We ran DFT-PBEsol on tetragonal Cu6TaVTe8 [P-4m2, #115] ((110)-plane biaxial strain: +2%) and found that its volume is 25.5 Å³/atom. When AlAuF6 [R-3] is calculated with DFT-PBEsol (remark: doubtful: a missing or small moment may come from starting with too little spin, or none), the formation energy is -2.07 eV/atom. When Y6O6TeS2 [P-31m] (on the lattice of Sm6O6TeS2) is calculated with mBEEF, the computed band gap is 2.69 eV. When rhombohedral Y3C [R-3m, #166] (under an applied pressure of 1.5 GPa) is calculated with DFT (r2SCAN), the lattice constant a is 3.572 Å, the lattice constant c is 27.27 Å, the density is 4.607 g/cm³, the mean distance to the nearest neighbour is 2.742 Å, the shortest distance from Y to its first shell of neighbours is 2.465 Å and the longest distance from Y to its first shell of neighbours is 3.803 Å.